DFT results

Na₁₆Ba₆N [Im3̄m, #229], neutral vacancy on the Na sublattice (8-fold site), 46-site supercell, all Δμ = 0 relative to the elemental phases by DFT (PBEsol) → energy of formation 0.4 eV
Hf₂Co₃Si₄ [P2₁/c, #14], neutral vacancy on the Hf sublattice, 36-site supercell, all Δμ = 0 relative to the elemental phases by SevenNet-l3i5 (machine-learned potential) → energy of formation 3.1 eV
W₂IrRh [I4/mmm, #139], neutral vacancy on the Ir sublattice, 32-site supercell, all Δμ = 0 relative to the elemental phases by DFT (PBEsol) → energy of formation 4.2 eV
Hf₄VC₅ [I4/mmm, #139], neutral vacancy on the vanadium sublattice, 50-site supercell, all Δμ = 0 relative to the elemental phases by hybrid DFT (HSE06) (remark: doubtful: it includes the strain energy of another functional's geometry) → energy of formation 4.6 eV
Cd7HgS4Se4 [P1], neutral Se vacancy (site 2 of 4), 32-atom cell, from the pure elements by DFT (PBEsol) → energy of formation 2.6 eV
Zr₄C₂SiSn [P6̄m2, #187], neutral Si-on-C antisite defect, 32-site supercell, all Δμ = 0 relative to the elemental phases by hybrid DFT (HSE06) (remark: doubtful: it includes the strain energy of another functional's geometry) → energy of formation 2.5 eV
Hf₃Zr₂TaN₆ [P3m1, #156], neutral Hf-on-Zr antisite defect (site 2 of 2), 48-site supercell, all Δμ = 0 relative to the elemental phases by DFT (r2SCAN) → energy of formation 0.1 eV
Sc4InBiN2 [P-6m2], neutral Sc vacancy (site 1 of 2), 32-atom cell, from the pure elements by r2SCAN+SOC (remark: doubtful: it includes the strain energy of another functional's geometry) → energy of formation 2.2 eV
Cd₅STe₄ [Cm, #8], neutral Cu interstitial defect, 30-site supercell, all Δμ = 0 relative to the elemental phases by DFT (r2SCAN) → energy of formation 1.7 eV
YZnGa5 [P4/mmm], neutral Ga vacancy (11-fold site), 28-atom cell, from the pure elements by DFT (r2SCAN) → energy of formation 0.3 eV
MoIr₂Co [I4/mmm, #139], neutral Co-on-Mo antisite defect, 32-site supercell, all Δμ = 0 relative to the elemental phases by MACE-MPA-0 (machine-learned potential) → energy of formation 1.0 eV
CaLaCuSSe2 [Cmcm], neutral S vacancy, 36-atom cell, from the pure elements by r2SCAN+rVV10+SOC (remark: doubtful: it includes the strain energy of another functional's geometry) → energy of formation 4.8 eV
Sr₂Rh₄Ga₃Sn [P4̄m2, #115], neutral Sn-on-Ga antisite defect (4-fold site), 30-site supercell, all Δμ = 0 relative to the elemental phases by BLYP (remark: doubtful: it includes the strain energy of another functional's geometry) → energy of formation 0.8 eV
VPtGa [Cmcm, #63], neutral Pt-on-Ga antisite defect, 24-site supercell, all Δμ = 0 relative to the elemental phases by hybrid DFT (HSE06) (remark: doubtful: it includes the strain energy of another functional's geometry) → energy of formation 0.3 eV
CuCr2O4 [Fd-3m], neutral Cu-on-Cr antisite, 28-atom cell, from the pure elements by r2SCAN+rVV10 (remark: doubtful) → energy of formation 4.1 eV
HfSnTe₄ [Cmc2₁, #36], neutral Xe interstitial defect, 36-site supercell, all Δμ = 0 relative to the elemental phases by r2SCAN+D3(BJ) → energy of formation 3.1 eV
HfSn₃O₈ [Cm, #8], neutral vacancy on the Sn sublattice (site 3 of 3), 36-site supercell, all Δμ = 0 relative to the elemental phases by hybrid DFT (HSE06) → energy of formation 11.8 eV
In₆GaSn₂ [C2/m, #12], neutral Ga-on-Sn antisite defect, 27-site supercell, all Δμ = 0 relative to the elemental phases by r2SCAN+D3(BJ)-ATM → energy of formation 0.1 eV
Pt₄Pd₅In₄ [P1̄, #2], neutral vacancy on the Pd sublattice (site 3 of 3), 26-site supercell, all Δμ = 0 relative to the elemental phases by hybrid DFT (HSE06) (remark: doubtful: it includes the strain energy of another functional's geometry) → energy of formation 1.3 eV
Pb₄Cd₂Se₃Te₃ [Cm, #8], neutral vacancy on the Pb sublattice (site 2 of 4), 36-site supercell, all Δμ = 0 relative to the elemental phases by PET-OMat-S (machine-learned potential) → energy of formation 1.2 eV
Hf₂PdAl₃ [P6₃/mmc, #194], neutral Pd-on-Al antisite defect, 36-site supercell, all Δμ = 0 relative to the elemental phases by hybrid DFT (HSE06) (remark: doubtful: it includes the strain energy of another functional's geometry) → energy of formation -0.4 eV
BaRhPtIn₂ [P4/nmm, #129], neutral vacancy on the Ba sublattice, 30-site supercell, all Δμ = 0 relative to the elemental phases by r2SCAN+SOC (remark: doubtful: it includes the strain energy of another functional's geometry) → energy of formation 3.7 eV
In₃Ga₅N₈ [Cm, #8], neutral vacancy on the N sublattice (site 4 of 6), 32-site supercell, all Δμ = 0 relative to the elemental phases by MACE-MPA-0 (machine-learned potential) → energy of formation 1.9 eV
Hf₂RuAl₃ [R3̄m, #166], neutral C interstitial defect, 24-site supercell, all Δμ = 0 relative to the elemental phases by TPSS (remark: doubtful: it includes the strain energy of another functional's geometry) → energy of formation 1.1 eV